Computed values

- SbAsSe₄ (Cm): r2SCAN+D3(BJ) directionally averaged hole effective mass (harmonic mean) 0.261 m_e, excess enthalpy over a mechanical mixture of C2/m AsSe₂ and C2/m SbSe₂ 8.823 meV per atom
- Mg2Ge3O8 (C2/m): MS2 (remark: doubtful) directionally averaged hole effective mass (harmonic mean) 2.571 m_e